harmonic transition-state theory on rev-vdW-DF2 predicts that adsorbed CF2C(O)CHC(CF)O → adsorbed CC(O)CHC(CF2)O + adsorbed F on η2-CuAl(001) with Al/Cu termination, lattice axes labelled so that b < c < a (remark: this method missed its lab check on barriers) has a log10(k_f/s⁻¹) at 200 °C of 8.9, a log10(k_f/s⁻¹) at 300 °C of 9.6, a log10(k_f/s⁻¹) at 400 °C of 10.2 and a log10 k_b (s⁻¹ per site, unit coverages) at 300 °C of -12.6.
harmonic transition-state theory on r2SCAN+rVV10//rev-vdW-DF2 predicts that CH3C(CH)(O)O(ads) → CH3C(C)(O)O(ads) + H(ads) on the Ir(100) surface (remark: the same calculation in rev-vdW-DF2 missed its lab check on barriers) has a log10(k_f/s⁻¹) at 200 °C of 6.0, a log10(k_f/s⁻¹) at 300 °C of 7.3, a log10(k_f/s⁻¹) at 400 °C of 8.2 and a log10 k_b (s⁻¹ per site, unit coverages) at 300 °C of 6.6.
harmonic transition-state theory on r2SCAN+rVV10//rev-vdW-DF2 predicts that the step Ru(acac)2(CO)2* → Ru(acac)(CO)2* + acac* on an Ru(10-15) slab carrying 5.9 preadsorbed O per nm² (1.69 nm² cell, acac: acetylacetonate) (remark: the same calculation in rev-vdW-DF2 missed its lab check on clean surfaces' barriers; the layer rearranges into a higher form than its reference, and a lower one may exist; the search may have missed a lower arrangement of the layer; DFT didn't follow the whole path; may be too fast, as any rise to the separated fragments isn't counted) has a log10(k_f/s⁻¹) at 200 °C of -0.5, a log10(k_f/s⁻¹) at 300 °C of 2.0, a log10(k_f/s⁻¹) at 400 °C of 3.8 and a log10(reaction probability per collision from the gas) at 300 °C, site blocking by the layer ignored of 0.0.
harmonic transition-state theory on r2SCAN+rVV10//rev-vdW-DF2 predicts that the reaction Si2H6* → SiH3SiH2* + H* on Si-terminated CoSi2(111) precovered with 3.4 (EtCp) per nm² (1.49 nm² cell) (remark: the same calculation in rev-vdW-DF2 missed its lab check on clean surfaces' barriers; the layer has a lower arrangement that the search missed; the barrier may be too high, as the path starts above the reactants' lowest state; a lower path may have been missed) has a log10(k_f/s⁻¹) at 200 °C of -6.4, a log10(k_f/s⁻¹) at 300 °C of -3.3, a log10(k_f/s⁻¹) at 400 °C of -1.1 and a log10(reaction probability per collision from the gas) at 300 °C, site blocking by the layer ignored of -15.6.
harmonic transition-state theory on r2SCAN+rVV10//rev-vdW-DF2 gives the reaction CH3CH(CH3)NCH2* → CH3CH(CH3)NCH* + H* on Ni/Si-terminated NiSi(010) (axes b < a < c) (remark: the same calculation in rev-vdW-DF2 missed its lab check on barriers) a log10(k_f/s⁻¹) at 200 °C of 2.5, a log10(k_f/s⁻¹) at 300 °C of 4.4, a log10(k_f/s⁻¹) at 400 °C of 5.7, a log10 k_b (s⁻¹ per site, unit coverages) at 300 °C of 5.0 and a log10 of the reactive uptake coefficient per gas-surface collision at T = 300 °C of 0.0.
harmonic transition-state theory on rev-vdW-DF2 predicts that CH3C* dissociation into CH3* and C* on the Al/Ru-terminated RuAl(110) surface (remark: this method missed its lab check on barriers) has a log10(k_f/s⁻¹) at 200 °C of -4.5, a log10(k_f/s⁻¹) at 300 °C of -1.5, a log10(k_f/s⁻¹) at 400 °C of 0.7 and a log10 k_b (s⁻¹ per site, unit coverages) at 300 °C of 2.9.
harmonic transition-state theory on optB88-vdW//rev-vdW-DF2 gives the reaction Ni(dmap)* → Ni* + dmap* on Al/Ni-terminated NiAl(110) precovered with 5.3 Al(CH3) per nm² (0.94 nm² cell, dmap: 1-dimethylamino-2-propoxide) (remark: the same calculation in rev-vdW-DF2 missed its lab check on clean surfaces' barriers; the saddle has no imaginary mode on a rigid slab; a lower path may have been missed; DFT didn't follow the whole path) a log10(k_f/s⁻¹) at 200 °C of 8.7, a log10(k_f/s⁻¹) at 300 °C of 9.4 and a log10(k_f/s⁻¹) at 400 °C of 10.0.
harmonic transition-state theory on optB88-vdW//rev-vdW-DF2 predicts that the elementary step ZrHF3(ads) + H(ads) → ZrF3(ads) + H2(ads) on D023-ZrAl3(110) (Al termination) (remark: the same calculation in rev-vdW-DF2 missed its lab check on barriers; the saddle is mainly another motion than the bond's breaking) has a log10 of the forward rate constant in s⁻¹ at 200 °C, per site at unit coverages of -0.3, a log10 of the forward rate constant in s⁻¹ at 300 °C, per site at unit coverages of 2.4, a log10 of the forward rate constant in s⁻¹ at 400 °C, per site at unit coverages of 4.3 and a log10 k_b (s⁻¹ per site, unit coverages) at 300 °C of 7.6.
harmonic transition-state theory on rev-vdW-DF2 predicts that the reaction Al(Me-amd)Cl* → Al(Me-amd)* + Cl* on Al/Cu-terminated θ-CuAl2(101) (Me-amd: N,N'-dimethylacetamidinate) (remark: this method missed its lab check on barriers) has a log10(k_f/s⁻¹) at 200 °C of 9.8, a log10(k_f/s⁻¹) at 300 °C of 10.5, a log10(k_f/s⁻¹) at 400 °C of 11.0 and a log10 k_b (s⁻¹ per site, unit coverages) at 300 °C of 12.3.
harmonic transition-state theory on optB88-vdW//rev-vdW-DF2 predicts that the reaction Hf(N(CH3)2)(Cp)* → Hf(N(CH3)2)* + (Cp)* on Si-terminated HfSi(210) (axes b < c < a) (remark: the same calculation in rev-vdW-DF2 missed its lab check on barriers; the saddle has no imaginary mode on a rigid slab; a much lower path may exist) has a log10(k_f/s⁻¹) at 200 °C of -8.9, a log10(k_f/s⁻¹) at 300 °C of -5.1, a log10(k_f/s⁻¹) at 400 °C of -2.5 and a log10 k_b (s⁻¹ per site, unit coverages) at 300 °C of 7.6.
harmonic transition-state theory on r2SCAN+rVV10//rev-vdW-DF2 gives the Langmuir–Hinshelwood step Rh(CH2CHCH2)3* + H* → Rh(CH2CHCH2)2* + CH3CHCH2* on the (111) surface of Rh precovered with 5.1 H per nm² (A = 1.57 nm²) (remark: the same calculation in rev-vdW-DF2 missed its lab check on clean surfaces' barriers; a lower path, on which other bonds change too, may exist; the path may rise further; only an estimate, as no saddle converged; the slab's lower magnetic state isn't used; may be too fast, as any rise to the separated fragments isn't counted) a log10 of the forward rate constant in s⁻¹ at 200 °C, per site at unit coverages of 5.5, a log10 of the forward rate constant in s⁻¹ at 300 °C, per site at unit coverages of 6.6 and a log10 of the forward rate constant in s⁻¹ at 400 °C, per site at unit coverages of 7.4.
harmonic transition-state theory on RPBE//rev-vdW-DF2 predicts that the reaction SiH2I2* → SiHI2* + H* on Si-terminated NiSi2(111) precovered with 8.7 Cl per nm² (1.15 nm² cell) (remark: the surface itself rearranges; the layer rearranges into a higher form than its reference, and a lower one may exist; the reactant is unbound in this method, so this means little) has a log10(k_f/s⁻¹) at 200 °C of -21.4, a log10(k_f/s⁻¹) at 300 °C of -15.4 and a log10(k_f/s⁻¹) at 400 °C of -11.2.
harmonic transition-state theory on RPBE//rev-vdW-DF2 predicts that the reaction Mo(C6H6)(CO)3* + O* → Mo(cyclo[CCHCHCHCHCH])(CO)3* + OH* on Mo(110) precovered with 9.1 O per nm² (A = 1.75 nm²) (remark: the barrier may be far too high, as the path may not begin at the reactant's lowest pose; may be too fast, as any rise to the separated fragments isn't counted) has a log10 of the forward rate constant in s⁻¹ at 200 °C, per site at unit coverages of -19.5, a log10 of the forward rate constant in s⁻¹ at 300 °C, per site at unit coverages of -13.7 and a log10 of the forward rate constant in s⁻¹ at 400 °C, per site at unit coverages of -9.6.
harmonic transition-state theory on r2SCAN+rVV10//rev-vdW-DF2 gives the reaction CF2* → CF* + F* on Pt(111) (remark: the same calculation in rev-vdW-DF2 missed its lab check on barriers) a log10(k_f/s⁻¹) at 200 °C of 5.5, a log10(k_f/s⁻¹) at 300 °C of 6.8, a log10(k_f/s⁻¹) at 400 °C of 7.8 and a log10 k_b (s⁻¹ per site, unit coverages) at 300 °C of 5.5.
harmonic transition-state theory on optB88-vdW//rev-vdW-DF2 gives the reaction HfHCpN* → HfCpN* + H* on Hf/N-terminated HfN(100) (remark: the same calculation in rev-vdW-DF2 missed its lab check on barriers) a log10(k_f/s⁻¹) at 200 °C of 0.2, a log10(k_f/s⁻¹) at 300 °C of 2.5, a log10(k_f/s⁻¹) at 400 °C of 4.1 and a log10 k_b (s⁻¹ per site, unit coverages) at 300 °C of 8.9.
harmonic transition-state theory on rev-vdW-DF2 gives the decomposition of Si2H6* to SiH3SiH2* + H* over silicon-terminated NbSi2(10-12) with preadsorbed iodine (5.2 atoms/nm²) (A = 1.53 nm²) (remark: this method missed its lab check on clean surfaces' barriers; the surface itself rearranges; an adsorbed state may be short-lived; the layer rearranges into a higher form than its reference, and a lower one may exist; no saddle, as the path falls straight to the products) a log10(k_f/s⁻¹) at 200 °C of 11.6, a log10(k_f/s⁻¹) at 300 °C of 11.4 and a log10(k_f/s⁻¹) at 400 °C of 11.2.
harmonic transition-state theory on RPBE//rev-vdW-DF2 gives the reaction SiHCl3* → SiCl3* + H* on Si-terminated PtSi(011) (axes b < a < c) precovered with 17.7 Pt per nm² (1.58 nm² cell) (remark: an adsorbed state may be short-lived; it may split as it lands; the saddle is mainly another motion than the bond's breaking; may be too fast, as any rise to the separated fragments isn't counted; the reactant is unbound in this method, so this means little) a log10(k_f/s⁻¹) at 200 °C of 11.9, a log10(k_f/s⁻¹) at 300 °C of 11.9 and a log10(k_f/s⁻¹) at 400 °C of 12.0.
harmonic transition-state theory on RPBE//rev-vdW-DF2 gives decomposition of adsorbed CH3NC(CH3)(O)NCH2 to adsorbed CH3NC(CH3)O and adsorbed CH2N on the Co(0001) surface a log10(k_f/s⁻¹) at 200 °C of 11.3, a log10(k_f/s⁻¹) at 300 °C of 11.7, a log10(k_f/s⁻¹) at 400 °C of 12.0 and a log10 k_b (s⁻¹ per site, unit coverages) at 300 °C of -4.1.
harmonic transition-state theory on RPBE//rev-vdW-DF2 predicts that Al(CH3)Cl2* → Al(CH3)Cl* + Cl* on the Al-terminated Ni2Al3(10-11) surface has a log10(k_f/s⁻¹) at 200 °C of 9.4, a log10(k_f/s⁻¹) at 300 °C of 10.0, a log10(k_f/s⁻¹) at 400 °C of 10.5, a log10 k_b (s⁻¹ per site, unit coverages) at 300 °C of 10.5 and a log10 of the reactive uptake coefficient per gas-surface collision at T = 300 °C of 0.0.
harmonic transition-state theory on rev-vdW-DF2 gives the surface reaction SiFCH3_ads → CH3_ads + SiF_ads at the Si/Ti-terminated (0001) surface of Ti5Si3 (remark: this method missed its lab check on barriers; the program warned about an electronic state) a log10(k_f/s⁻¹) at 200 °C of -0.8, a log10(k_f/s⁻¹) at 300 °C of 1.8, a log10(k_f/s⁻¹) at 400 °C of 3.7 and a log10 k_b (s⁻¹ per site, unit coverages) at 300 °C of -0.6.